{"compound": "CaAl2Te2S2", "space_group": "R-3m", "method": "r²SCAN", "crystallographic density Dx [g/cm^3]": 3.38, "formation energy with respect to competing phases [meV per atom]": 9, "E_coh per atom [eV/atom]": 4.10}
{"compound": "Ag2Hg2TiF18", "space_group": "P-3", "method": "r2SCAN+rVV10", "crystallographic density Dx [g/cm^3]": 5.30, "E_coh per atom [eV/atom]": 2.90}